1. YScN2 in P4/mmm: DFT-PBEsol shear modulus (Hill average) 138.8 GPa, Young's modulus (Hill average) 331.4 GPa, Poisson's ratio (Hill average) 0.193, longitudinal speed of sound in a polycrystal 8.367 km/s, transverse speed of sound in a polycrystal 5.159 km/s, elastic Debye temperature 722.8 K
2. NbWB2 in Amm2, (010) surface, 9.6 Å film: DFT-PBE density of states within about 0.2 eV of the Fermi level 0.553 states/eV per atom